Computed values

Task: estimate the r²SCAN result for Mn3Al9Ga in C2/m (middle pair).
Answer: shortest Ga–Ga distance 4.056 angstrom

Q: What does r²SCAN give for Sn6GaGe8C3 in P1 (middle pair)?
A: The shortest Ga–Ga distance is 3.715 angstrom.

Q: What does r²SCAN give for Al₁₁Cu₂GaTi₂ in #1 (pair in the close arrangement)?
A: The shortest Ga–Ga distance is 2.871 angstrom.